formula, space group, method, ΔHf [eV/atom]
ordered In₀.₅Al₀.₅P, "P-4m2, no. 115", r²SCAN+D3(BJ), -0.5
ordered SnS₀.₆Se₀.₂Te₀.₂, "R3m, no. 160", r2SCAN, -0.4